Computed values

DFT-LDA predicts that Sr-doped monoclinic Hf0.5Zr0.5O2 (P21/c) with Sr on 6.25% of cation sites and charge-compensating vacancies on 3.12% of O sites (epitaxial constraint: polar phase (001), biaxial strain 0%, orientation of lowest energy for this phase, 1 SQS, Hf15Zr15Sr2O62) (remark: not checked against measurements) has an energy relative to the polar orthorhombic Pca2_1 film of -14.3 meV per formula unit. DD-r2SCAN predicts that a Ti-for-Mg substitution (Ti_Mg) in MgO (overall spin moment 0 μB when the defect charge is +2, 1 μB when it is +1) (remark: such values missed their lab check) has a vertical emission energy for radiative electron capture at charge state +2 of 3.40 eV, a Franck-Condon photoionization energy for electron release from charge +1 of 6.19 eV, a photon energy of vertical emission on hole capture at charge +1, if radiative of 2.43 eV and a vertical hole photoionization energy of the defect in charge state +2 of 5.23 eV. RPBE on rescaled rev-vdW-DF2 geometries predicts that subsurface interstitial O under the Cu(111) surface (the most weakly bound atom of an adsorbed layer of 9.9 O atoms/nm² (5 per cell), with the others left on the surface, most stable site up to 2.15 Å deep) (remark: the same calculation in rev-vdW-DF2 missed its lab check on pure metals; the layer reconstructs the surface, and other reconstructions may be lower; a host atom moved far off its site; metastable, as a structure with a displaced host atom lies lower; reference state: metastable, as a structure with a displaced host atom lies over 1 eV lower) has an energy relative to adsorbed O of -0.56 eV. DFT (PBEsol) predicts that a single Co atom adsorbed at the B step edge (triangular microfacet) of Zr(0001) (remark: functionals disagree on its spin) has a closest Zr contact distance at the base of the step of 2.32 angstrom and an absolute Hirshfeld spin moment at the foot of the step of 0.00 Bohr magnetons. RPBE predicts that a single Mn adatom on bare NiAl(110) (remark: the same calculation in r2SCAN+rVV10 missed its lab check on barriers) has a minimum activation energy for surface diffusion by hopping of 0.379 eV and an adatom migration barrier for hopping in the second most favorable direction of 0.462 eV. DFT (PBEsol) predicts that the band of the wag of NH2 bonded to Ru and Si (mixed with the twist of NH2 bonded to Ru and Si; one mode per cell) at the reacting site after the step Ru(chd)(CO)3 → Ru(chd)(CO)2* + CO (chd = 1,3-cyclohexadiene) on NH2/NH-terminated β-Si3N4(0001) (6.0 NH2 nm⁻², 6.0 NH nm⁻²) (cell area 1.5 nm²) (remark: such values missed their lab check in r2SCAN+rVV10; the product may have lower forms) has a harmonic normal-mode frequency of 938 cm⁻¹. hybrid DFT (HSE06) predicts that the O–vacancy complex (O_As–Vac_As) in GaAs (net magnetization 1 μB (q = -1), 0 μB (q = -2), metastable geometry for q = -1) (remark: one charge is never the lowest (negative U); the same atoms are lower as another defect; one vibration describes it poorly; such barriers missed their lab check, and real ones can be far lower) has a classical electron trapping barrier from configuration-coordinate potential energy curves, defect charge -1 before capture of 0.04 eV, a Marcus barrier for electron capture in charge state -1 of 0.01 eV and a hole capture barrier from Marcus theory (initial charge state -2) of 0.21 eV. BEEF-vdW on rev-vdW-DF2 geometries gives an ordered monolayer of the carboxylic acid C13H10O2 (R-COOH → RCOO* + ½ H2, R = biphenyl-4-yl) on (111) face of bare aluminum (remark: this kind of calculation missed its lab check) a most stable coverage by energy per molecule (among 3.63, 4.15 and 4.84) of 4.15 molecules/nm². RPBE//rev-vdW-DF2 predicts that the reaction Si2H6* → 2 SiH3* on Rh(211) precovered with 1.7 hfac per nm² (1.78 nm² cell, hfac: hexafluoroacetylacetonate) (remark: not checked against measurements; an adsorbed state may be short-lived; only a state on top of the layer, and a chemisorbed one may have been missed; it may split as it lands; the layer has a lower arrangement that the search missed; the search may have missed a lower arrangement of the layer) has a reaction energy relative to isolated adsorbed species, without coadsorbate interactions of -3.85 eV. rev-vdW-DF2//r2SCAN+rVV10 predicts that the reaction Al* + 3 F* + 2 CH3CN(g) → Al vacancy + AlF3(CH3CN)2(g) at a top Al atom (originally bonded to 6 F) on α-AlF3(01-12) at the hexacoordinated surface site (1.92 nm² surface cell) (remark: not checked against measurements) has a ΔE_rxn per atom removed (overall reaction) of 3.09 eV. RPBE + transition-state theory with a kT/h prefactor predicts that a near-interface Si-O bond in monoclinic HfO2(001) on a-SiO2 (0.6 Å into the amorphous SiO2 from interface 1, total charge 0, reaction: Si-O + NH3 → Si-NH2 + H-O) (remark: one path at one site in one model; the bonds that change differ from those named; more than one step, with one saddle converged; not checked against measurements) has a base-10 logarithm of the zero-point-corrected forward rate in s⁻¹ at 125 °C of -7.3, a base-10 logarithm of the zero-point-corrected forward rate in s⁻¹ at 400 °C of 1.2, a log10 of the reverse-reaction rate per second with zero-point vibrational energy correction, 125 °C of -4.1 and a log10 of the reverse-reaction rate per second with zero-point vibrational energy correction, 400 °C of 3.1. r2SCAN+rVV10 gives the reaction GeCl3* → GeCl2* + Cl* (decomposition of an adsorbed fragment; the group's Cl moves to a surface Ge atom that is two bonds from its site, and its Ge atom bonds to a surface Ge atom that is two bonds from its site) at the two atoms of one dimer (Ge-GeCl3 and Ge-Cl) on clean Ge(001)-(2×1) apart from the reaction site (2.56 nm² surface cell) (remark: other bonds change too) a transition-state interatomic distance of the Cl–Ge bond made in the reaction of 2.22 angstrom, a R(Ge-Ge) in the transition-state geometry, new bond of 4.07 angstrom, a R(Ge-Cl) in the transition-state geometry, bond broken of 3.84 angstrom and a lower bound on the TS imaginary frequency of 65 cm⁻¹.